We ran r²SCAN+rVV10+SOC on La substituting for W in WAlO4 (space group Cmmm) (1 in 4) and found that its ΔE_sub is -2.1 eV.
When the (100) surface of Hg3STe2 (space group Cmc21) (13.4 Å film) is calculated with r²SCAN, the CBM depth below vacuum is 4.6 eV.
We ran r²SCAN+rVV10 on Rb2Mn3Se4 (rubidium manganese selenide) (space group Ibam) (remark: not the ground state) and found that its highest spin magnetic moment among all atomic sites is 4.494 μB.
When Rb2KMnF6 (space group I4/m) is calculated with r²SCAN+rVV10, the highest spin magnetic moment among all atomic sites is 3.432 μB.
We ran PBEsol on Ca2LaN2 (calcium lanthanum nitride) (space group R-3m) and found that its calculated Eg is 0.0 eV.
When a neutral Ru-on-Al antisite (next to 4 Rh and 4 Ru) in Ru2Rh3CoAl6 (space group I4/mmm) (24-atom cell, from the pure elements) is calculated with r²SCAN+rVV10 (remark: doubtful), the defect formation energy is 3.0 eV.
When AgGaTeSe (space group I2_12_12_1) is calculated with r²SCAN, the average nearest-neighbor distance around Se (CN = 4) is 2.550 Å.
When a neutral Ru-on-Ta antisite defect in Ta-Ru-Ni compound TaRuNi4 (space group F-43m) (24-atom cell) is calculated with r²SCAN, the N(E) within ~0.4 eV of EF is 1.038 states/eV per atom, the spin polarisation in the vicinity of the Fermi level is -27.04 %, the net spin magnetisation per cell is 9.776 μB and the highest spin magnetic moment among all atomic sites is 0.718 μB.
When the neutral Cu vacancy in Cu-In-Sn compound CuInSn (space group R-3m) (24-atom cell) is calculated with HSE06, the N(E) within ~0.4 eV of EF is 0.348 states/eV per atom.
When the (110) facet of K2PuCl6 (potassium plutonium chloride) (space group C2/m) (11.7 Å film) is calculated with PBEsol, the IP is 5.9 eV.
We ran MACE-MPA-0 (machine-learned potential) on a Te-for-As substitution (site 4 of 4) in Ga3Al2PAs4 (space group P1) (1 in 12) and found that its ΔE_sub is 0.1 eV.
When GeSi7C7Sn (space group P3m1) is calculated with LDA, the N(E) within ~0.4 eV of EF is 0.130 states/eV per atom.
We ran optPBE-vdW on L12 Ni3Fe(311) surface (space group Pm-3m) (6.3 Å film) and found that its work function φ is 4.8 eV.
We ran HLE17 on a Cr-for-Mg substitution in MgAl2O4 (magnesium aluminum oxide) (space group I4_1/amd) (1 in 4) and found that its calculated energy of the lowest unoccupied state relative to the highest occupied state is 0.000 eV.
We ran r²SCAN+D3(BJ) on Hf2SnSe6 (hafnium tin selenide) (space group P-31m) and found that its volume per atom is 26 Å³/atom.
When Ga3Al2B10P15 (space group P1) (close pair) is calculated with HSE06, the calculated largest energy gap near the Fermi level is 1.385 eV and the calculated energy of the lowest unoccupied state relative to the highest occupied state is 1.385 eV.
We ran PBEsol on Mn(10-10) surface (space group P6_3/mmc) (8.5 Å film) (remark: doubtful) and found that its γ_surf is 3.2 J/m2.
We ran HSE06 on Zr3CAs (space group Cmcm) and found that its N(E) within ~0.4 eV of EF is 0.327 states/eV per atom.
We ran HSE12s on Ti8N4O (space group P-4m2) and found that its N(E) within ~0.4 eV of EF is 0.438 states/eV per atom.
When the (001) facet of Nb-W-Mo compound Nb8W2Mo (space group C2/m) (12.2 Å film) is calculated with r²SCAN, the calculated Eg is 0.0 eV.
When HgSiO3 (space group R-3c) is calculated with M08-HX, the strong-absorption edge at α = 10 × 10⁴ cm⁻¹ is 7.621 eV, the optical reflectance for 589 nm light is 9.061 %, the refractive index at 589 nm is 1.861, the extinction coefficient κ (λ = 589 nm) is 0.000, the refractive index at 193 nm is 2.073 and the extinction coefficient κ (λ = 193 nm) is 0.003.
When Pb2AsI (space group R3m) is calculated with AM05, the N(E) within ~0.4 eV of EF is 0.100 states/eV per atom.
When a C-for-N substitution in Zr4PN2 (space group Cmcm) (1 in 8) is calculated with PBEsol, the N(E) within ~0.4 eV of EF is 0.442 states/eV per atom.
When In5AlAs4Sb2 (space group Pm) is calculated with r²SCAN, the density is 5.327 g cm⁻³, the mean nearest-neighbour (NN) spacing is 2.619 Å, the unit-cell parameter a is 7.594 Å, the lattice constant b is 4.382 Å, the c lattice constant is 10.72 Å and the conventional unit cell angle β is 90.01 °.